H₂O₂* → 2 OH* on O-precovered Mo(110) (10.7 O/nm²), supercell area of 1.12 nm² | harmonic transition-state theory on optB88-vdW//rev-vdW-DF2 (remark: the same calculation in rev-vdW-DF2 missed its lab check on clean surfaces' barriers; an adsorbed state may be short-lived; the layer has a lower arrangement that the search missed; no saddle, as the path falls straight to the products) | log10 of the forward rate constant in s⁻¹ (200 °C): 13.0 | log10 of the forward rate constant in s⁻¹ (300 °C): 13.1 | log10 of the forward rate constant in s⁻¹ (400 °C): 13.1
the reaction CH3CHCHC* → CH2CHCHC* + H* on Rh(100) | harmonic transition-state theory on optB88-vdW//rev-vdW-DF2 (remark: the same calculation in rev-vdW-DF2 missed its lab check on barriers) | log10 of the forward rate constant in s⁻¹ (200 °C): 6.9 | log10 of the forward rate constant in s⁻¹ (300 °C): 7.8 | log10 of the forward rate constant in s⁻¹ (400 °C): 8.5 | log10 of the backward rate constant in s⁻¹ (300 °C, per site at unit coverages): 6.6
the reaction NiCp(NO)* → Ni(Cp)* + NO* on Si-terminated NiSi2(111) precovered with 7.8 Cl per nm², 1.15 nm² cell | harmonic transition-state theory on rev-vdW-DF2 (remark: this method missed its lab check on clean surfaces' barriers; an adsorbed state may be short-lived; the surface itself rearranges; the layer rearranges into a higher form than its reference, and a lower one may exist; only an estimate, as no saddle converged; may be too fast, as any rise to the separated fragments isn't counted) | log10 of the forward rate constant in s⁻¹ (200 °C): -0.4 | log10 of the forward rate constant in s⁻¹ (300 °C): 1.4 | log10 of the forward rate constant in s⁻¹ (400 °C): 2.7
elementary step CNH₂* + * → CNH* + H* on Mo₅Si₃(110) with Si termination | harmonic transition-state theory on rev-vdW-DF2 (remark: this method missed its lab check on barriers) | log10 of the forward rate constant in s⁻¹ (200 °C): -1.6 | log10 of the forward rate constant in s⁻¹ (300 °C): 0.9 | log10 of the forward rate constant in s⁻¹ (400 °C): 2.6 | log10 of the backward rate constant in s⁻¹ (300 °C, per site at unit coverages): 3.1
surface reaction RuH₂(PF₃)_ads → RuH₂_ads + PF₃_ads at the Al/Ru-terminated (110) surface of RuAl | harmonic transition-state theory on rev-vdW-DF2 (remark: this method missed its lab check on barriers; a ligand is bound by another atom than usual; the saddle has no imaginary mode on a rigid slab) | log10 of the forward rate constant in s⁻¹ (200 °C): 11.9 | log10 of the forward rate constant in s⁻¹ (300 °C): 12.1 | log10 of the forward rate constant in s⁻¹ (400 °C): 12.2
Co(CO)* dissociation to Co* + CO* over Si-terminated CoSi₂(111) | harmonic transition-state theory on optB88-vdW//rev-vdW-DF2 (remark: the same calculation in rev-vdW-DF2 missed its lab check on barriers; the barrier may be too low, as DFT didn't follow the whole path) | log10 of the forward rate constant in s⁻¹ (200 °C): -4.2 | log10 of the forward rate constant in s⁻¹ (300 °C): -1.3 | log10 of the forward rate constant in s⁻¹ (400 °C): 0.7 | log10 of the backward rate constant in s⁻¹ (300 °C, per site at unit coverages): 3.8
reaction Ir(C2H4)2(Cp)* → Ir(cyclo[CCHCHCHCH])(C2H4)2* + H* on Ir(211) precovered with 7.7 NH per nm², supercell area of 1.82 nm² | harmonic transition-state theory on r2SCAN+rVV10//rev-vdW-DF2 (remark: the same calculation in rev-vdW-DF2 missed its lab check on clean surfaces' barriers; an adsorbate's ring lies on the surface, and has nearly left its metal; may be too fast, as any rise to the separated fragments isn't counted) | log10 of the forward rate constant in s⁻¹ (200 °C): 3.5 | log10 of the forward rate constant in s⁻¹ (300 °C): 5.5 | log10 of the forward rate constant in s⁻¹ (400 °C): 7.0
AlF* dissociation to Al* and F* on Al-terminated Ni₂Al₃(101̄1) | harmonic transition-state theory on optB88-vdW//rev-vdW-DF2 (remark: the same calculation in rev-vdW-DF2 missed its lab check on barriers) | log10 of the forward rate constant in s⁻¹ (200 °C): 6.2 | log10 of the forward rate constant in s⁻¹ (300 °C): 7.3 | log10 of the forward rate constant in s⁻¹ (400 °C): 8.1 | log10 of the backward rate constant in s⁻¹ (300 °C, per site at unit coverages): 5.8 | log10 of the reaction probability per collision from the gas (300 °C): 0.0
the reaction Ru(CH3)Cp(CO)2* → RuCp(CO)2* + CH3* on Ru(0001) precovered with 7.5 CO per nm², 1.59 nm² cell | harmonic transition-state theory on rev-vdW-DF2 (remark: this method missed its lab check on clean surfaces' barriers; may be too fast, as any rise to the separated fragments isn't counted) | log10 of the forward rate constant in s⁻¹ (200 °C): 8.6 | log10 of the forward rate constant in s⁻¹ (300 °C): 9.4 | log10 of the forward rate constant in s⁻¹ (400 °C): 9.9 | log10 of the reaction probability per collision from the gas (300 °C, if the layer doesn't block it): 0.0
the reaction Hf(NH2)F2* → Hf(NH2)F* + F* on Hf/N-terminated HfN(100) | harmonic transition-state theory on rev-vdW-DF2 (remark: this method missed its lab check on barriers) | log10 of the forward rate constant in s⁻¹ (200 °C): 2.8 | log10 of the forward rate constant in s⁻¹ (300 °C): 4.5 | log10 of the forward rate constant in s⁻¹ (400 °C): 5.6 | log10 of the backward rate constant in s⁻¹ (300 °C, per site at unit coverages): 5.8
reaction HfCp2Cl2* → HfCp2Cl* + Cl* on Si-terminated HfSi(210) (axes b < c < a) | harmonic transition-state theory on rev-vdW-DF2 (remark: this method missed its lab check on barriers) | log10 of the forward rate constant in s⁻¹ (200 °C): 11.4 | log10 of the forward rate constant in s⁻¹ (300 °C): 11.5 | log10 of the forward rate constant in s⁻¹ (400 °C): 11.6 | log10 of the backward rate constant in s⁻¹ (300 °C, per site at unit coverages): 10.9 | log10 of the reaction probability per collision from the gas (300 °C): 0.0
reaction SiHC(CH3)(NCH3)2* → Me-amd* + SiH* on Co(0001), Me-amd: N,N'-dimethylacetamidinate | harmonic transition-state theory on rev-vdW-DF2 (remark: this method missed its lab check on barriers; the saddle has no imaginary mode on a rigid slab) | log10 of the forward rate constant in s⁻¹ (200 °C): 12.3 | log10 of the forward rate constant in s⁻¹ (300 °C): 12.4 | log10 of the forward rate constant in s⁻¹ (400 °C): 12.5 | log10 of the backward rate constant in s⁻¹ (300 °C, per site at unit coverages): -2.6
reaction H2* + Cl* → HCl* + H* on Ru/Si-terminated CsCl-type RuSi(110) precovered with 8.2 Cl per nm², supercell area of 0.97 nm² | harmonic transition-state theory on RPBE//rev-vdW-DF2 (remark: the layer rearranges into a higher form than its reference, and a lower one may exist; the surface itself rearranges; the layer has a lower arrangement that the search missed; the search may have missed a lower arrangement of the layer) | log10 of the forward rate constant in s⁻¹ (200 °C, per site at unit coverages): 2.8 | log10 of the forward rate constant in s⁻¹ (300 °C, per site at unit coverages): 4.5 | log10 of the forward rate constant in s⁻¹ (400 °C, per site at unit coverages): 5.8
bond-breaking step that turns adsorbed SiH₂F₂ into adsorbed SiH₂F plus fluorine adatom on Si/Ti-terminated Ti₅Si₃(0001) | harmonic transition-state theory on optB88-vdW//rev-vdW-DF2 (remark: the same calculation in rev-vdW-DF2 missed its lab check on barriers; the program warned about an electronic state; the barrier may be too low, as DFT didn't follow the whole path) | log10 of the forward rate constant in s⁻¹ (200 °C): 10.4 | log10 of the forward rate constant in s⁻¹ (300 °C): 10.9 | log10 of the forward rate constant in s⁻¹ (400 °C): 11.2 | log10 of the backward rate constant in s⁻¹ (300 °C, per site at unit coverages): 1.6 | log10 of the reaction probability per collision from the gas (300 °C): 0.0
reaction SiHCl₃* → SiHCl₂* + Cl* on Si-terminated tetragonal MoSi₂(112) precovered with 1.8 C₆H₆ per nm², supercell area of 1.65 nm² | harmonic transition-state theory on r2SCAN+rVV10//rev-vdW-DF2 (remark: the same calculation in rev-vdW-DF2 missed its lab check on clean surfaces' barriers; a lower path may have been missed; the saddle is mainly another motion than the bond's breaking) | log10 of the forward rate constant in s⁻¹ (200 °C): 6.5 | log10 of the forward rate constant in s⁻¹ (300 °C): 7.5 | log10 of the forward rate constant in s⁻¹ (400 °C): 8.2 | log10 of the reaction probability per collision from the gas (300 °C, if the layer doesn't block it): -3.4
reaction NiCp(NO)* → Ni(NO)* + (Cp)* on Al/Ni-terminated NiAl(110) precovered with 10.7 H per nm², supercell area of 0.94 nm² | harmonic transition-state theory on rev-vdW-DF2 (remark: this method missed its lab check on clean surfaces' barriers; the layer rearranges into a higher form than its reference, and a lower one may exist; the barrier may be too high, as the path starts above the reactants' lowest state; the saddle has no imaginary mode on a rigid slab; may be too fast, as any rise to the separated fragments isn't counted) | log10 of the forward rate constant in s⁻¹ (200 °C): -22.0 | log10 of the forward rate constant in s⁻¹ (300 °C): -15.9 | log10 of the forward rate constant in s⁻¹ (400 °C): -11.6
reaction Pt(MeCp)* → Pt(cyclo[C(CH2)CHCHCHCH])* + H* on Pt(111) | harmonic transition-state theory on rev-vdW-DF2 (remark: this method missed its lab check on barriers; the barrier may be too low, as DFT didn't follow the whole path) | log10 of the forward rate constant in s⁻¹ (200 °C): 5.3 | log10 of the forward rate constant in s⁻¹ (300 °C): 6.5 | log10 of the forward rate constant in s⁻¹ (400 °C): 7.4
hydrogen transfer from adsorbed Ta(CH₃)₃(NH₃)Cl₂ to the N-terminated ε-TaN(101̄1) surface to form adsorbed Ta(CH₃)₃(NH₂)Cl₂ | harmonic transition-state theory on rev-vdW-DF2 (remark: this method missed its lab check on barriers; the barrier may be far too high, as the path may not begin at the reactant's lowest pose; only an estimate, as no saddle converged; further bonds break past the saddle) | log10 of the forward rate constant in s⁻¹ (200 °C): 1.4 | log10 of the forward rate constant in s⁻¹ (300 °C): 3.5 | log10 of the forward rate constant in s⁻¹ (400 °C): 5.1
reaction Al(iPr-amd)Cl2* → Al(iPr-amd)Cl* + Cl* on Al/Cu-terminated η2-CuAl(001) (axes b < c < a), iPr-amd: N,N'-diisopropylacetamidinate | harmonic transition-state theory on rev-vdW-DF2 (remark: this method missed its lab check on barriers) | log10 of the forward rate constant in s⁻¹ (200 °C): 12.3 | log10 of the forward rate constant in s⁻¹ (300 °C): 12.4 | log10 of the forward rate constant in s⁻¹ (400 °C): 12.4 | log10 of the backward rate constant in s⁻¹ (300 °C, per site at unit coverages): 8.9 | log10 of the reaction probability per collision from the gas (300 °C): 0.0